Task: estimate the r2SCAN meta-GGA result for YbPdH3 (Pm-3m).
Answer: modulus of elasticity in shear 43.2 GPa, Young modulus 114 GPa, Poisson coefficient 0.32, crystallographic density Dx 9.32 g/cm³, bulk modulus 107 GPa and universal elastic anisotropy (AU) 0.05

Q: What does r2SCAN meta-GGA give for Zr3TcHg2 (P4/mmm)?
A: The mean atoms-in-molecules (AIM) charge on Zr is 1.36 e, the mean atoms-in-molecules (AIM) charge on Tc is -1.57 e and the mean atoms-in-molecules (AIM) charge on Hg is -1.26 e.